- hexagonal Sr3IrN3 in P6_3/m, no. 176: r2SCAN elastic constant (C11) 122 GPa, elastic constant (C12) 48.2 GPa, elastic constant (C13) 42.2 GPa, elastic constant (C33) 155 GPa, elastic constant (C44) 38.0 GPa
- BaAg2SiSeS3 in P1: r2SCAN elastic constant (C24) -6.4 GPa, elastic constant (C25) 6.5 GPa, elastic constant (C26) -7.1 GPa, elastic constant (C34) -7.9 GPa, elastic constant (C35) 10.0 GPa, elastic constant (C36) -1.5 GPa
- tetragonal Ag2MgInS4 in I-4, no. 82: r2SCAN elastic constant (C16) 0.4 GPa
- monoclinic Li4AlSbO6 in C2, no. 5: r2SCAN elastic constant (C44) 49.5 GPa, elastic constant (C55) 54.8 GPa, elastic constant (C66) 107 GPa, elastic constant (C15) 28.5 GPa, elastic constant (C25) -26.1 GPa, elastic constant (C35) 1.3 GPa